Simulation summary

ZrO2 (P42/nmc) / GGA-PBE / unit cell dimension a: 3.623 Å / unit-cell edge length c: 5.280 Å / ρ: 5.905 g/cm^3 / mean NN distance: 2.080 Å / average distance from Zr to its 4 nearest neighbors: 2.080 Å [measured: a = 5.11 Å (tetragonal, face-centred fluorite-type cell), density 6.09 g/cm³ (tetragonal, ceramic, Y2O3-stabilised)]